Calculations on ordered TiPtSe2.5Te1.5 [P3m1, #156] with LDA yield a density of states N(E) averaged over approximately EF ± 0.4 eV of 0.537 states/eV per atom.

Calculations on USn3 [Pm-3m] with PBEsol+SOC (remark: not the ground state) yield a density of states N(E) averaged over approximately EF ± 0.2 eV of 1.502 states/eV per atom and a maximum absolute m_orb over all atomic sites of 1.547 μB.

With PET-OMat-S (machine-learned potential), we obtain for Mo4Au3O12 [Im-3] (+1% biaxial strain in the (001) plane) an energy relative to the unstrained structure of 2.116 meV per atom and a mean biaxial stress (tension positive) of 2.594 GPa.

With MACE-MPA-0 (machine-learned potential), we obtain for Sr2LuBiO6 [C2/m, #12] a V/N of 15 Å³ per atom.

With LDA, we obtain for MnTe2 [Cmce, #64] (+1.6% equibiaxial strain in (001), other strain components zero) a total magnetic moment per atom of 0.8 μ_B/atom.

Calculations on CdSeO4 [Cmcm, #63] with HISS yield a V/N of 14 Å³ per atom.

Calculations on TiVSn2S8 [P-3m1, #164] with PBEsol+SOC yield a density of states N(E) averaged over approximately EF ± 0.4 eV of 0.331 states/eV per atom, a maximum site-projected spin moment of 1.178 μB and a maximum absolute m_orb over all atomic sites of 0.016 μB.

With PBEsol, we obtain for Sc2Zn5In [Amm2, #38] a V/N of 17 Å³ per atom.